## Ni17Ti6Ge4Si3 [No. 107]
r²SCAN results
net spin moment: 0.0 Bohr magnetons per atom